Calculated properties

Task: estimate the r2SCAN+rVV10 result for Tl5AtCl4 [C2/m].
Answer: Tl 6s orbital occupancy per atom 1.9, DOS-weighted average of E − E_VBM over occupied Tl 6s states -3.82 eV, Tl 6p orbital occupancy per atom 0.8, At 6p orbital occupancy per atom 5.1, DOS-weighted average of E − E_VBM over occupied At 6p states -1.18 eV and Cl 3p orbital occupancy per atom 5.4

Q: What does HSE06 give for NiV2S4 [C2/m]?
A: The hole effective mass along the heaviest direction is 1.4 m_0, the hole DOS effective mass is 0.62 m_0 and the valence-band effective DOS at 300 K is 1.2e+19 cm⁻³.

Q: What does r2SCAN give for LaNi2Ge2 [I4/mmm]?
A: The Ge 4s orbital occupancy per atom is 1.4, the germanium 4s band centre (filled states only, Fermi level at zero) is -8.98 eV, the Ge 4p orbital occupancy per atom is 3.0 and the germanium 4p band centre (filled states only, Fermi level at zero) is -3.17 eV.

Q: What does r2SCAN+rVV10 give for C16H10F4O2S2 [C2/c]?
A: The energy offset between the first and second valence bands is 0.00 eV.

Task: estimate the r2SCAN+U result for VS3O9 [Cc].
Answer: K_0 32 GPa

Q: What does r2SCAN+rVV10 give for B3N3H3F3 [R-3c]?
A: The ΔH_f is -1.6 eV/atom.

Task: estimate the r2SCAN+rVV10 shifted to the HSE06 gap result for C28H26N2O4Ti [C2].
Answer: photon energy at which the direct absorption coefficient reaches 1 μm⁻¹ 2.83 eV, theoretical optical absorption onset relative to E_g 0.04 eV, photon energy at which the direct absorption coefficient reaches 10 μm⁻¹ 3.92 eV, α at 589 nm (direct transitions only) 0.00 per μm and ideal PCE at 0.5 μm absorber thickness (direct transitions only) 2.9 %

Task: estimate the r2SCAN result for Mg8Rh2Bi3 [Cmmm].
Answer: resistivity–mean free path product along the worst axis 57.9 ×10⁻¹⁶ Ω m²

Q: What does r2SCAN+rVV10 give for La2ZnSb [Amm2]?
A: The resistivity–mean free path product along the worst axis is 63.4 ×10⁻¹⁶ Ω m².

Q: What does r2SCAN+rVV10 give for BaMgSnSb2 [Cmc21]?
A: The reflectance at 450 nm is 49 %, the reflectance at 550 nm is 45 %, the reflectance at 633 nm is 48 % and the reflectance at 650 nm is 48 %.

Task: estimate the r2SCAN+rVV10 result for CdCN3H6I3 [Cc].
Answer: energy above the ground-state hull 14 meV/atom, energy of cohesion 3.43 eV/atom, density 3.54 g/cm^3 and ΔE_f with SOC -0.440 eV/atom

Task: estimate the r2SCAN result for RbK2H3 [P-3m1].
Answer: energy above the ground-state hull 4 meV/atom, energy of cohesion 1.85 eV/atom and density 1.92 g/cm^3

Task: estimate the r2SCAN result for Ti2Ru5AlB2 [P4/mbm].
Answer: average interband contribution to Im(ε) in the 800–2500 nm range 30

Task: estimate the r2SCAN+rVV10 result for Sr2NiRhGe2 [Ibam].
Answer: optical absorption per unit volume of a small spherical particle in water between 400 and 700 nm 26 μm²/μm³ and optical absorption per unit volume of a small spherical particle in water between 700 and 1350 nm 7.3 μm²/μm³

Q: What does r2SCAN shifted to the HSE06 gap give for Na2RuOsO6 [P21/c]?
A: The theoretical optical absorption onset relative to E_g is 0.06 eV, the photon energy at which the direct absorption coefficient reaches 10 μm⁻¹ is 1.16 eV, the α at 589 nm (direct transitions only) is 41 per μm and the ideal PCE at 0.5 μm absorber thickness (direct transitions only) is 27.3 %.

Task: estimate the r2SCAN+U+rVV10 result for Ge2VF8 [P-1].
Answer: elastic constant C44 16.7 GPa, elastic constant C55 6.7 GPa, elastic constant C66 4.3 GPa, elastic constant C14 -1.6 GPa, elastic constant C15 0.1 GPa and elastic constant C16 -2.7 GPa